First-principles data

When the reaction CHO2* → CHO* + O* at a full inhibitor layer of HCOOH (bound by HCOOH → CHO2* + ½ H2; 7.6 per nm²) on clean (0001) surface of ruthenium (1.57 nm² supercell) is calculated with r2SCAN+rVV10, the Bader charge of the reacting Ru atom at the transition state is 0.15 e, the Bader charge of the reacting O atom at the transition state is -0.70 e and the Bader charge of the reacting C atom at the transition state is 0.76 e.